According to HSE, a vacancy of Ga next to interstitial H in InGaZnO4 (P2/m) (Ga and Zn ordered in rows, charge -1, spin 1/2, about C1 symmetry, nucleus: In with 6 O at 2.12 to 2.26 Å, 4.76 Å from the atom with the most spin) (remark: this charge is never the stable one; the isotropic part lacks core polarization) has an A(¹¹⁵In) principal value (smallest in magnitude) of -11.6 MHz, an indium-115 hyperfine tensor eigenvalue with the second-largest absolute value of -12.7 MHz and a ¹¹⁵In hyperfine A-tensor eigenvalue with the largest absolute value of -12.8 MHz.

According to HSE, a vacancy of O in bixbyite In2O3 (Ia-3) (charge +1, spin 1/2, about C1 symmetry, nucleus: In with 6 O at 2.12 to 2.23 Å, 6.75 Å from the atom with the most spin) (remark: probably depends on the cell's size; the isotropic part lacks core polarization) has an A(¹¹⁵In) principal value (smallest in magnitude) of 153 MHz, an indium-115 hyperfine tensor eigenvalue with the second-largest absolute value of 154 MHz and a ¹¹⁵In hyperfine A-tensor eigenvalue with the largest absolute value of 157 MHz.